DFT results

InKCl3F (Pmmn)
functional: DFT (r2SCAN)
ΔEf: -2.0 eV atom⁻¹

WTi2S8 (P21/m)
functional: r2SCAN+rVV10
ΔEf: -1.1 eV atom⁻¹

Sn2Na2I3Br3 (R3)
functional: r2SCAN+rVV10
ΔEf: -1.0 eV atom⁻¹

Zr3N2I4 (P3m1)
functional: r2SCAN+rVV10
ΔEf: -1.4 eV atom⁻¹

Hg6PF9Te4 (P3m1)
functional: DFT (r2SCAN)
ΔEf: -1.5 eV atom⁻¹

Al2Pb2Te5 (P-3m1)
functional: rVV10
ΔEf: -0.3 eV atom⁻¹

Li5Tl2 (R-3m)
functional: DFT (r2SCAN)
ΔEf: -0.3 eV atom⁻¹

SnPt2Mg2 (P-3m1)
functional: DFT (r2SCAN)
ΔEf: -0.7 eV atom⁻¹

LiSbTe2 (Fd-3m)
functional: DFT (r2SCAN)
ΔEf: -0.5 eV atom⁻¹

Rh6TlAs4 (P-6m2)
functional: DFT (r2SCAN)
ΔEf: -0.4 eV atom⁻¹

cubic sodium wolframate
functional: DFT (r2SCAN)
ΔEf: -2.3 eV atom⁻¹
lab value: formation enthalpy -1544.7 kJ/mol (single crystal, 298.15 K, solution calorimetry)

SbAsO3 (Pna21)
functional: r2SCAN+rVV10
ΔEf: -1.4 eV atom⁻¹